Computed values

The (102) surface of Sc2Au in Pnma was studied in LDA, where its work function equals 3.19 eV. Within r2SCAN, the (001) surface of Lu2Ir2Ga in Immm is found to have a work function of 2.79 eV. Within r2SCAN+rVV10, the (10-11) surface of hexagonal VB2 is found to have a work function of 4.76 eV. In experiments on VB2 (P6/mmm), the work function is 4.03 eV (298 K). The (221) surface of ZnCu2Hf in Fm-3m, cubic was studied in r2SCAN+rVV10, where its work function equals 3.78 eV.